First-principles data

* C18H14Cl2CoN2 (P2/c): r2SCAN+rVV10 E_f -0.09 eV/atom
* RbAc2CoO5 (P4/mbm): r2SCAN+U E_f -2.65 eV/atom
* Mg3Zr13 (Amm2): r²SCAN E_f 0.04 eV/atom
* Y2Pd2Ga3 (C2/m): r²SCAN E_f -0.83 eV/atom
* CsHF (I4/mmm): r2SCAN+rVV10 E_f -1.91 eV/atom
* Ti3NbSb (P-1): r²SCAN E_f -0.29 eV/atom
* V2RuSi (Ama2): r²SCAN E_f -0.62 eV/atom
* ordered Hf2Ge0.5Si0.5 (P4/mcc): r²SCAN E_f -0.75 eV/atom
* CrTa2S6 (C2/m): r2SCAN+rVV10 E_f -1.03 eV/atom
* SrCu3Cr4O12 (Im-3): r2SCAN+U E_f -1.86 eV/atom
* La6SiS3Cl2 (C2/m): r2SCAN+rVV10 E_f -2.07 eV/atom
* WMnP (Pnma): r²SCAN E_f -0.31 eV/atom
* Na2NdAcTe4 (P2/m): r2SCAN+rVV10 E_f -1.61 eV/atom
* Ca2ZnO3 (Immm): r²SCAN E_f -2.60 eV/atom
* ThTcAl (Pnma): r²SCAN E_f -0.44 eV/atom
* Hf4NiSi (P4/mcc): r²SCAN E_f -0.52 eV/atom